DFT results

[DFT (r2SCAN)] C (space group Fd-3m), Mg on C's site next to a vacancy of C, net spin 0 μB at charge 0 and 1 μB at charge -1, in a metastable form at charge -1 (remark: may be a broken-symmetry spin state; this method missed its lab check): (0/-) defect level above the top of the valence band = 1.86 eV, (0/-) defect level below the bottom of the conduction band = 2.49 eV
[r2SCAN ΔSCF on HSE06 geometries] Hf0.5Zr0.5O2/SiO2 on Si(001), Si atom (bonded to 4 Si at 2.34 to 2.35 Å; 2.7 Å from the defect's centre; 7.1 Å into the Si from the Si/SiO2 interface at the channel's lower face) at interstitial H (charge -1; 7.4 Å into the Si from the Si/SiO2 interface at the channel's lower face) in a stack (remark: atoms' shifts narrowly missed their lab check; one small model of the interface; the frozen core made Si's shifts 12% too large in test molecules): defect-induced shift in the Si 2p binding energy of the same atom = -0.47 eV
[TASK on r2SCAN geometries] InSb (F-43m) with Cd on 1.56% of the In sites (2.3×10²⁰ cm⁻³), periodic array of neutral dopants, at the undoped r2SCAN+rVV10 lattice, no spin-orbit coupling (remark: not checked against measurements): free holes per dopant = 1
[DFT-PBEsol] a-InGaZnO4 (6.9 OH/nm²), band of the O-H stretch of OH bonded to Ga (one mode per cell) at the reacting site before the step O-ZrCl3* + H2O → O-ZrCl2(OH)* + HCl (earlier: ZrCl4 binds at O-H and loses Cl as HCl), slab model with a cell area of 1.2 nm² (remark: one small patch, and a learned potential made the glass; other bonds also changed, which the equation doesn't show): d_avg of the bonds involved in the stretching mode = 0.973 Å
[HSE06-D3(BJ)//r2SCAN+rVV10] bare amorphous Al2O3, reaction AlCl3(PMe3)2* + 3 H* (on O) → Al vacancy holding 3 H + AlCl3(PMe3)2(g) at a top Al atom (originally bonded to 3 O), 1.11 nm² cell (remark: not checked against measurements; a state may be metastable; crowded by its periodic images; one patch of a glass that a learned potential made): desorption energy of the volatile etch product = 2.17 eV
[RPBE] single Ni adatom on bare W-terminated WC(0001) (remark: the same calculation in r2SCAN+rVV10 missed its lab check on barriers): hopping barrier along the easiest diffusion direction = 0.420 eV
[r2SCAN+rVV10 + transition-state theory with a kT/h prefactor] threefold-coordinated Ga atom with one dangling bond and three N neighbours, near the interface between SiO2 and the polar faces of Al0.25Ga0.75N, 0.6 Å into the Al0.25Ga0.75N from interface 1, the metal face, (0001), of Al0.25Ga0.75N against SiO2, total charge 0, reaction: among the atoms of Ga-H + H′2, a step that breaks Ga-H and H-H and forms Ga-O and H-H (remark: one path at one site in one model; a more direct path may be much lower; the H2 is bound to the site; not checked against measurements): base-10 logarithm of the zero-point-corrected forward rate in s⁻¹ at 125 °C = 6.1, base-10 logarithm of the zero-point-corrected forward rate in s⁻¹ at 400 °C = 9.1
[HSE06 (relaxed in HSE06)] interstitial O in amorphous In-Ga-Zn oxide (In:Ga:Zn = 1:1:4), at a site where it rests at charge 0 as a peroxide ion, with O bonded to Zn at 2.00 Å, In at 2.20 Å, and O bonded to Zn at 1.97 Å, Zn at 1.99 Å (remark: a learned potential made the glass; not checked against measurements, and a related check on crystals missed; one site in one model; includes a lasting rearrangement of the glass; a lower form of another sort isn't counted): (0/-) defect level below the bottom of the conduction band = 0.64 eV, (-/2-) defect level below the bottom of the conduction band = 1.31 eV, (0/-) defect level above the top of the valence band = 1.79 eV, (-/2-) defect level above the top of the valence band = 1.12 eV
[LAK on r2SCAN geometries] gallium zinc oxide (amorphous, 1 Ga per 1 Zn), O atom (bonded to 2 Ga and 1 Zn at 1.84 to 1.95 Å), quenched sample no. 6, free of defects (remark: such values missed their lab check; a learned potential made the glass): oxygen-17 quadrupolar coupling C_Q = 4.10 MHz
[optB88-vdW//rev-vdW-DF2] the reaction AlI3* → AlI2* + I* on Al-terminated γ-TiAl(110) precovered with 8.8 CH3 per nm², 1.37 nm² cell (remark: the same calculation in rev-vdW-DF2 missed its lab check on clean surfaces' barriers; the surface itself rearranges; an adsorbed state may be short-lived; it may split as it lands; the layer has a lower arrangement that the search missed; the barrier may be too high, as the path starts above the reactants' lowest state; the saddle has no imaginary mode on a rigid slab; the search may have missed a lower arrangement of the layer; may include a further rebuilding of the surface; the layer is metastable): activation energy (E_a) relative to the adsorbed reactant state = 0.81 eV
[DD-r2SCAN] 3C-silicon carbide, vacancy-assisted diffusion of substitutional tellurium on silicon sites, path: the lowest for long-range travel, charge +1 (remark: not checked against measurements): migration energy = 5.77 eV
[DFT (r2SCAN)] amorphous Ga-Zn oxide (Ga:Zn = 1:5), Zn atom (bonded to 3 O; to 5 O without the defect; 3.60 Å from the defect) at an O vacancy holding one H (charge +1; as H on metal; the missing O was bonded to 2 Ga and 1 Zn; nearest metals Ga at 1.7 Å, Zn at 2.0 Å, Ga at 2.9 Å, Zn at 3.1 Å and Ga at 3.4 Å) (remark: not checked against measurements; a learned potential made the glass; without the cell's charged background, about 0.2 eV higher per unit of positive charge; with the core hole its sign may differ): ΔE_B(Zn 1s, initial state) with respect to the pristine-film Zn average = 0.99 eV, Zn 1s binding energy shift without final-state effects, relative to the same atom in the absence of the defect = 0.71 eV
[PBEsol on HSE06 geometries] HfO2 (space group Pca21), Sc on Hf's site next to a vacancy of O, charge +2, spin 1/2, on the O site with 3 Hf at a mean 2.10 Å, about C1 symmetry, nucleus: O with 2 Hf at 2.06 to 2.18 Å and 1 Sc at 2.09 Å, 2.73 Å from the atom with the most spin (remark: the electron may be partly the host's own): ¹⁷O isotropic hyperfine coupling constant = -2.67 MHz, anisotropic ¹⁷O hyperfine coupling constant b (A∥ = a + 2b) = -5.87 MHz, net unpaired spin inside the atomic Voronoi polyhedron = 0.036 electrons
[r2SCAN ΔSCF] amorphous InGaZnO_x (In/Ga/Zn molar ratio 5/1/6), O atom (of those within 4 Å) whose 1s level changes most at an O vacancy (charge +2) (remark: not checked against measurements; a learned potential made the glass; without the cell's charged background, about 0.2 eV higher per unit of positive charge; some sites aren't minima in HSE06; some sites include a lasting rearrangement of the glass): mean O 1s binding-energy shift of the 5 sites coordinated by 1 In and 3 Zn, referenced to the mean for O in the defect-free film = 0.62 eV
[r2SCAN+rVV10] fluorinated m-ZrO2(-111) at 18.0 F/nm², etch step HF(g) → F (on 1 Zr) + H (on 1 O), with the surface's Zr-F and Zr-F formed, and O-Zr and Zr-F parted (HF splitting its H-F bond, starting over Zr and O), lateral cell size: 1.33 nm² (remark: the saddle covers only a later part of the step; the surface is metastable, as it has a lower form; charges from the smooth valence density): q_Bader(reacting O) at the TS = -1.32 e, q_Bader(reacting Zr) at the TS = 2.78 e, q_Bader(reacting F) at the TS = -0.70 e, q_Bader(reacting H) at the TS = 0.69 e
[DFT (r2SCAN)] Al3 Os2 (space group No. 139), freestanding 1.1-nm-thick (110)-oriented thin film, at 300 K, for charge transport in the [1-10] direction in a slab of 5 atomic planes (remark: not checked against measurements): width-normalised Sharvin conductance G_Sh/W = 7.83 G₀/nm, conductance per unit cross-section in the ballistic limit = 0.553 ×10¹⁵ S/m², per-area ballistic conductance ratio (G/A)/(G/A)_bulk = 0.990, σ/σ_bulk in the constant relaxation time approximation with τ = τ_bulk = 0.568